DFT results

Formula  Symmetry  Case  Method  Remark  Result
PdAuCuSn2  P3m1  (11-20) surface, 8.8 Å film  GGA-PBEsol  -  density of states N(E) averaged over approximately EF ± 0.2 eV 0.397 states/eV per atom
Zn2MgO3  #6  neutral O vacancy (site 2 of 6), 24-atom cell, from the pure elements  HSE  doubtful: it includes the strain energy of another functional's geometry  defect formation energy 4.5 eV
CO2  #5  -  r²SCAN  doubtful  orientationally averaged effective hole mass (harmonic average) 3.344 mₑ
Mn6GdCe2Si6  #69  -  optPBE-vdW  doubtful: it includes the strain energy of another functional's geometry  ΔE_mix vs. I4/mmm GdMn2Si2 and I4/mmm CeMn2Si2 -1.161 meV atom⁻¹
ZnSnO2  #2  -  HISS  -  calculated energy band gap 2.6 eV
AuMgBa2  #160  (11-20)-oriented surface, 9.5 Å film  HSE  -  density of states N(E) averaged over approximately EF ± 0.2 eV 0.748 states/eV per atom
CrNa2KO4  #121  (100)-oriented surface, 8.6 Å film  GGA-PBEsol  -  surface energy γ 0.5 J/m^2
Al6RhCo2Ru3  #65  -  PET-OMat-S (machine-learned potential)  -  atomic volume 13 A^3/atom